Calculated properties

Within PET-OMAD-S (machine-learned potential), ordered In0.75Ga0.25 (space group Pm-3m, #221) (remark: without LO-TO splitting) is found to have a maximum zone-center phonon frequency (no LO-TO splitting) of 116 1/cm. Within MACE-MPA-0 (machine-learned potential), RbScCdBr6 (space group P312, #149) (remark: without LO-TO splitting) is found to have a maximum zone-center phonon frequency (no LO-TO splitting) of 236 1/cm. AuGeAs2 (space group C2/m, #12) was studied in HSE06 (remark: without LO-TO splitting), where its maximum zone-center phonon frequency (no LO-TO splitting) equals 262 1/cm. In2SbAs (space group P3m1) was studied in PBEsol (remark: without LO-TO splitting), where its maximum zone-center phonon frequency (no LO-TO splitting) equals 203 1/cm.